First-principles data

crystal; space group; case; method; ionization energy [eV]
ordered GaSe0.5S0.5; -; two-dimensional crystal; HSE06; 5.96
ordered MgSn0.5Si0.5N2; I-4; (100) slab, film 4.7 angstroms in thickness; HSE06@PBE; 5.21